First-principles data

[DFT-r2SCAN] Fe at the coincidence interface of Cu(111) with Ru(0001), substituting on the most compressed Cu site, one solute atom per 0.72 nm², matched at 13:12 surface cells, rotated by 16.1°, Ru strained by -2.7% and -2.7% (remark: not checked against measurements; an idealized interface, with no sites tried inside the Ru): segregation energy from a substitutional site in bulk Cu (negative if bound) = -0.05 eV
[DFT-r2SCAN] bismuth at the Σ13 (431)[-111] symmetric tilt boundary of face-centered cubic Cu, Cu-site substitution at the site of greatest compression, GB area per solute 0.98 nm² (remark: this method missed its lab check): segregation energy from a substitutional site in bulk Cu (negative if bound) = -0.09 eV
[DFT-r2SCAN] sodium at the coincidence-lattice interface of copper (111) with the nitrogen-terminated (111) face of TiN, solute on the most open Cu site, one per 0.66 nm², 4:3 cell match, 30° rotation, TiN strain -2.4% and -2.4% (remark: not checked against measurements; an idealized interface, with no sites tried inside the TiN; the two sides sheared, so it depends on the coverage): segregation energy from a substitutional site in bulk Cu (negative if bound) = 0.01 eV
[DFT-r2SCAN] Pd at the Cu(111)/N-terminated wurtzite AlN(000-1) coincidence interface, solute substitution for Cu at a distance of 3.0 Å from the interface plane, one solute per 0.72 nm², 13:9 surface-cell coincidence, 13.9° rotation, strain on AlN -2.2% and -2.2% (remark: not checked against measurements; an idealized interface, with no sites tried inside the AlN; the cell's two interfaces act on each other across the thin layer): segregation energy from a substitutional site in bulk Cu (negative if bound) = 0.02 eV
[DFT-r2SCAN] manganese segregated at the Cu(111)∥Mo(110) coincidence interface, replacing the most compressed Cu, coverage one solute atom per 1.11 nm², 10:8 matching of surface cells, rotation 5.3°, Mo strain 0.3% and -1.7% (remark: not checked against measurements; an idealized interface, with no sites tried inside the Mo): segregation energy from a substitutional site in bulk Cu (negative if bound) = 0.00 eV
[DFT-PBEsol] germanium at the coincidence-lattice interface of copper (111) with the tantalum-terminated (0001) face of WC-type TaN, one impurity atom per 0.66 nm², near-coincidence match of 4:3 surface cells, in-plane rotation 30°, misfit accommodated by straining TaN -0.6% and -0.6% (remark: not checked against measurements; an idealized interface, with no sites tried inside the TaN): segregation energy from a substitutional site in bulk Cu (negative if bound) (most stable site) = -0.38 eV